Computed values

Within r2SCAN+rVV10 on r2SCAN geometries, Co_i in amorphous ZrO2 (total charge +1, EF halfway between the band edges, sample mean over cells with the metal at each cell's lowest-energy site) (remark: not checked against measurements; a learned potential made the glass) is found to have an E_sol vs. bulk Co of 0.18 eV and an E_sol (ref. free Co atom) of -4.71 eV.

Within ωB97M-V//ωB97X-D3(BJ), the gas-phase dissociation AsH2(hmds)⁺ → AsH(hmds)⁺ + H (hmds: bis(trimethylsilyl)amido) (remark: not checked against measurements) is found to have a dissociation energy (T = 0 K) of 1.68 eV.

A Zn atom (bonded to 4 O; 2.84 Å from the defect) at interstitial H (charge +1; as a hydroxyl; nearest metals Zn at 2.4 Å, Ga at 2.5 Å, In at 2.7 Å, Zn at 2.8 Å and Zn at 2.9 Å) in amorphous In-Ga-Zn oxide (In:Ga:Zn = 1:2:1) was studied in r2SCAN (remark: not checked against measurements; a learned potential made the glass; without the cell's charged background, about 0.2 eV higher per unit of positive charge; with the core hole its sign may differ), where its initial-state ΔBE(Zn 1s) vs. the Zn mean in the defect-free film equals 0.29 eV and its initial-state Zn 1s core-level binding energy shift relative to the same atom in the defect-free structure equals 0.18 eV.

Within r2SCAN + one-dimensional multiphonon theory with HSE06 coupling, interstitial N (N_i) in wurtzite aluminium nitride [P6_3mc] (μ_tot(q = 0) = 1 μB, μ_tot(q = -1) = 0 μB) (remark: other routes probably dominate; such values missed their lab check badly, and real capture can be far faster) is found to have a σp(T = 300 K) for direct multiphonon capture of a hole at a defect of charge -1 of 2.4e-17 cm².

Within RPBE on rescaled r2SCAN geometries, a free-standing [001] nanowire (d = 1.27 nm) of titanium monoaluminide [P4/mmm] (4-atom-cell indexing, 32-atom axial period of stoichiometry Al16Ti16) (remark: this method missed its lab check on elements' work functions) is found to have a workfunction ϕ of 3.65 eV.

gaseous Al((CH3)3CNH)(CH3)Cl was studied in ωB97X-D3(BJ), where its electric dipole moment equals 2.73 D.

An O atom (neighbours Ga at 1.82 Å (which has 4 O), Ga at 1.86 Å (4 O), In at 2.15 Å (6 O)) in a-InGaO (In:Ga = 1:1) (quenched sample no. 5, free of defects, convolved with a 1 eV broadening function, energies calibrated on the observed peak of ZnO) was studied in r2SCAN with a full core hole (remark: such values missed their lab check; a learned potential made the glass), where its O K-edge absorption onset at a cross section of 0.25 Mb equals 532.46 eV, its center of gravity of the O K-edge absorption from 528 to 548 eV equals 538.82 eV, its energy position of peak 1 of 3 in the O K-edge X-ray absorption near-edge structure equals 534.3 eV, its E_peak (O K-edge XAS, 2nd of 3 peaks) equals 536.2 eV and its energy position of peak 3 of 3 in the O K-edge absorption spectrum equals 539.1 eV.

The Lu–S complex (Lu_Hf–S_O) in monoclinic hafnium dioxide (charge 0, spin 1/2, on the O site with 3 Hf at a mean 2.08 Å, about C1 symmetry, nucleus: O with 3 Hf at 2.08 to 2.15 Å, 2.57 Å from the atom with the most spin) was studied in HSE06 (remark: this charge is never the stable one), where its isotropic part of the ¹⁷O hyperfine tensor equals -7.13 MHz, its electron–nuclear dipolar coupling constant T for ¹⁷O (A∥ = A_iso + 2T) equals -4.99 MHz, its ¹⁷O quadrupolar coupling constant CQ equals -1.39 MHz, its η equals 0.89, its site spin magnetisation (Voronoi-cell integration) equals 0.029 electrons and its s contribution to the site's PAW-sphere spin magnetisation equals 0.001 electrons.

interstitial hydrogen near the interface of amorphous SiO2 on (010) β-Ga2O3 (site in a-SiO2 at 1.6 Å from interface no. 2, bound to 1 O in the +1 state and to 1 Ga in the -1 state) was studied in HISS (remark: one site in one model; its depth differs with its charge; the same calculation in HSE06 missed its lab check), where its defect transition energy (+1/-1) measured upward from the top of the β-Ga2O3 valence band equals 4.43 eV.

Within HISS, O interstitial near the amorphous ZrO2/amorphous Al2O3 interface (distance to interface 2 = 2.6 Å, in a-Al2O3, local coordination 2 Al + 1 O at q = +2, 3 Al at q = -2) (remark: one site in one model; the same calculation in HSE06 missed its lab check) is found to have a +2/0 trap level above the valence band edge of amorphous ZrO2 of 1.58 eV.

Within r2SCAN on r2SCAN+rVV10 geometries, a Si atom (in Br3Si; bonded to 3 Br, and to O of the surface) of reacted SiBr4 (split into Br3Si (on O and Zr) and Br (on Zr)) on clean m-ZrO2(-111) (θ = 0.75 nm⁻²) (remark: other products may be lower) is found to have a Bader effective charge of silicon in the ground state of 2.78 e, a net Bader charge of the core-ionized silicon atom, core-hole charge included of 1.93 e and a change in adsorbate Bader electron population from the ground state to the core-hole state (overestimates electron transfer) of 0.30.

Within LAK on r2SCAN geometries, an O atom (bonded to 1 In and 3 Zn; to 1 In, 1 Ga and 2 Zn without the defect; 1.92 Å from the defect) at an O vacancy with two H 3.6 and 3.9 Å away (charge +2; as one H on metal and a hydroxyl; the missing O was bonded to 1 In and 3 Zn; the metals nearest to the vacant site are Zn at 1.7 Å, Zn at 2.2 Å, Zn at 2.2 Å, In at 2.5 Å and Zn at 3.0 Å) in amorphous In-Ga-Zn oxide (In:Ga:Zn = 2:1:3) (remark: such values missed their lab check; a learned potential made the glass) is found to have a ¹⁷O quadrupole coupling C_Q (eQV_zz/h) of 1.59 MHz.

the reaction MoO2F2* → MoO2F* + F* on Mo(110) precovered with 14.3 Al per nm² (1.12 nm² cell) was studied in r2SCAN+rVV10//rev-vdW-DF2 (remark: the same calculation in rev-vdW-DF2 missed its lab check on clean surfaces' barriers), where its apparent activation barrier, referenced to the gas-phase reactant equals -4.02 eV and its change in apparent activation energy relative to the clean surface, both measured from the gas phase equals 0.09 eV.

Within r2SCAN+rVV10, the reaction Hf-O + NH3 → Hf-NH2 + H-O of one molecule with one Hf-O bond in amorphous Hf2Si2O5N2 (at one 1.96 Å bond picked for a low product, with the attacked Hf bonded to 6 O, and the leaving O to 2 Hf at an angle of 147° to the bond, in the product) (remark: a learned potential made the glass; other bonds change too; the attacked bond doesn't fully break) is found to have a Bader charge on Hf at the site of attack of 2.65 e, a Bader charge q(O) of the leaving atom of -1.32 e, a Bader charge on the N atom of the molecule of -1.47 e and a net Bader charge on the transferring H of 0.64 e.

Within r2SCAN molecular dynamics, one impact of a neutral 25 eV He atom on bare W(100) (incident along the normal, on a line that passes 1.86 Å from W at the top and 1.99 Å from W at the top, slab at 0 K) (remark: one trajectory, not a mean) is found to have a kinetic energy of the remaining atoms at the end of the simulation (463 fs) of 4.99 eV, a potential energy change at the end of the simulation (463 fs) of 12.04 eV and an energy dissipated by the damping representing the surrounding solid by the end of the 463 fs run of 8.24 eV.

Within HSE06 ΔSCF, an O atom (bonded to 2 Ga at 1.89 to 1.99 Å, 1 Al at 1.93 Å and 1 Zn at 2.16 Å; 3.0 Å from the defect's centre; 0.9 Å into the amorphous InGaZn4O7 from the interface) at an O vacancy with added F (charge +1; 0.3 Å into the amorphous Al2O3 from the interface) in a stack of amorphous Al2O3 on amorphous InGaZn4O7 (remark: atoms' shifts narrowly missed their lab check; one small model of the interface) is found to have a defect-induced shift in the O 1s binding energy of the same atom of 0.77 eV.